DFT results

## copper cobalt iron oxide (CuCo2FeO5) (C2/m)
r2SCAN+U results
calculated density: 5.73 g/cm³
decomposition energy (negative if stable): 113 meV per atom

## copper iron niobium oxide (CuFeNbO6) (P42nm)
r2SCAN+U results
calculated density: 5.41 g/cm³
decomposition energy (negative if stable): 143 meV per atom
density of states at the Fermi level: 0.14 per eV per atom

## GaGeBi2 (R3m)
r2SCAN+rVV10 results
calculated density: 7.61 g/cm³
E_coh per atom: 2.95 eV/atom
density of states at the Fermi level: 0.27 per eV per atom

## gadolinium indium sulfide (Gd3In5S12) (P3m1)
r2SCAN results
calculated density: 4.56 g/cm³
decomposition energy (negative if stable): 58 meV per atom
E_coh per atom: 4.28 eV/atom

## Cs4CI3 (R-3m)
r2SCAN results
calculated density: 3.95 g/cm³
decomposition energy (negative if stable): 83 meV per atom
E_coh per atom: 3.03 eV/atom

## Ac2O2Se (Pnma)
r2SCAN+rVV10 results
calculated density: 8.43 g/cm³
decomposition energy (negative if stable): 59 meV per atom
E_coh per atom: 6.56 eV/atom

## vanadium copper silicide (VCuSi2) (I4/mmm)
r2SCAN results
calculated density: 5.52 g/cm³
decomposition energy (negative if stable): 213 meV per atom
E_coh per atom: 4.62 eV/atom
density of states at the Fermi level: 0.40 per eV per atom

## intermetallic MgV (Pmmn), NSP calculation
r2SCAN results
calculated density: 3.26 g/cm³
E_coh per atom: 2.62 eV/atom
density of states at the Fermi level: 0.981 per eV per atom